Computed values

amorphous InGaZnO4, Zn atom (bonded to 4 O at 1.98 to 2.01 Å), defect-free, quenched sample 2 by LAK on r2SCAN geometries (remark: such values missed their lab check; a learned potential made the glass) => ⁶⁷Zn C_Q 16.7 MHz
amorphous In-Zn oxide (In:Zn = 1:3), Zn atom (bonded to 4 O; 2.39 Å from the defect) at interstitial H (charge +1; as a hydroxyl; nearest metals Zn at 2.4 Å, Zn at 2.4 Å, Zn at 2.5 Å, Zn at 2.9 Å and Zn at 2.9 Å) by r²SCAN (remark: such values missed their lab check; a learned potential made the glass) => ⁶⁷Zn C_Q -19.3 MHz, electric field gradient asymmetry parameter 0.55